DFT results

Compound  System  Method  Remark  Result
WCl<sub>3</sub>* → WCl<sub>2</sub>* + Cl* on W(110)  -  rev-vdW-DF2  the saddle is mainly another motion than the bond's breaking  W-Cl distance in the transition state (breaking bond) 2.46 Å
dissociation of WO<sub>2</sub>Cl<sub>2</sub>* into WO<sub>2</sub>Cl* and Cl* on the Si-terminated (112) surface of tetragonal WSi<sub>2</sub> precovered with 8.0 Cl atoms/nm²  slab cell with a surface area of 1.24 nm²  rev-vdW-DF2  the layer has a lower arrangement that the search missed; the saddle has no imaginary mode on a rigid slab; the surface itself rearranges; the layer rearranges into a higher form than its reference, and a lower one may exist; may include a further rebuilding of the surface  W-Cl distance in the transition state (breaking bond) 3.25 Å; net Bader charge on the adsorbate in the transition state -2.78 e; zero-point correction to the forward barrier -0.01 eV